Computed values

Q: What does r2SCAN+D3(BJ) give for ScInN2 (P4/nmm)?
A: The formation enthalpy is -1.1 eV atom⁻¹.

Q: What does GFN1-xTB (tight binding) give for Al2InP3 (P6322)?
A: The average volume per atom is 19 Å3/atom.